[LAK on r2SCAN geometries] amorphous InGaZnO4 (a-InGaZnO4), Zn atom (bonded to 3 O; to 4 O without the defect; 2.32 Å from the defect) at an O vacancy (charge 0; the missing O was bonded to 1 In, 1 Ga and 1 Zn; nearest metals In at 1.4 Å, Ga at 1.6 Å, Zn at 2.3 Å, Zn at 2.8 Å and Zn at 3.0 Å) (remark: such values missed their lab check; a learned potential made the glass): ⁶⁷Zn quadrupole coupling C_Q (eQV_zz/h) = 50.7 MHz